Calculated properties

Crystal  System  Method  Remark  Binding energy Eb of the strontium 3d5/2 level with respect to the vacuum level of the surface without adsorbates (calibrated to one measured line) [eV]
(101)-oriented α-cristobalite SiO2 with a single-silanol surface concentration of 4.9 × 10¹⁴ cm⁻²  Sr atom (in C10H15Sr; bonded to 5 C, and to 4 O of the surface) of reacted Sr(C5Me5)2 (split into C10H15Sr (on O) and C10H16 (with H from the slab, with no bond to the surface)), adsorption density 0.61 nm⁻²  HSE06 ΔSCF on r²SCAN+rVV10 geometries  its lab check passed, but had no case like this; its calibration, in a metal, may not carry over; other products may be lower  138.56